K$_{3}$H$_{2}$GeNO$_{3}$ [P-1], bismuth-for-germanium substitution, 1 in every 4 substituted by HSE06 -> computed widest gap near the Fermi level 1.841 eV, computed gap between filled and empty levels 1.726 eV, net spin moment of the cell 1 μB, largest spin moment on one atom 0.253 μB
Ba2RuIrGa6 [Fm-3m], Sn substituting for Ga, 1 in 24 by GGA-PBEsol -> density of states within about 0.4 eV of the Fermi level 0.380 states/eV per atom
Pd$_{4}$HfMg$_{3}$ [P4/mmm] by MS-PBEl -> density of states within about 0.2 eV of the Fermi level 0.483 states/eV per atom
Au$_{7}$Cu$_{2}$ [P-31m] by GGA-PBEsol -> formation energy 0.00 eV/atom
HgSn$_{2}$S$_{3}$ (001) surface [I4/mmm], 17.7 Å thick film by HSE06 -> computed band gap 0.00 eV
Al$_{3}$NiLu$_{3}$Ge$_{2}$ [P-62m] by r²SCAN -> volume 18.1 Å³/atom
InOsCa$_{2}$O$_{6}$ [P2$_{1}$/c] by r²SCAN (remark: not the ground state) -> largest spin moment on one atom 1.631 μB
Ag$_{4}$HfSc [P4/mmm] by r²SCAN+SOC (remark: doubtful: it includes the strain energy of another functional's geometry) -> formation energy -0.16 eV/atom